Calculated properties

Q: What does r2SCAN+rVV10 give for GdSiCl [P$\bar{3}$m1]?
A: The net magnetization is 0.00 Bohr magnetons per atom.